Computed values

Compound; Space group; System; Functional; Result
AuBiZr2O6; P4/mmm; at 1.5 GPa; LDA; calculated VBM–CBM gap 0.00 eV
Sr3Ru2S7; C2/m; -; PET-OMat-S (machine-learned potential); mean atomic volume 21.9 Å³ per atom
Ga2AlSbAs2; P3m1; -; r2SCAN+D3(BJ); calculated minimum direct energy gap 0.153 eV
SnSi2O6; C222; -1.6% biaxial strain in the (001) plane; PBEsol; "maximum distance from Sn to its first-shell neighbors 1.926 Å; out-of-plane strain ε⊥ for the (001) orientation 2.090 %"